Calculated properties

Compound, Space group, Theory, Static dielectric constant
K3ScV2O8, P-3m1, DFT (r2SCAN), 12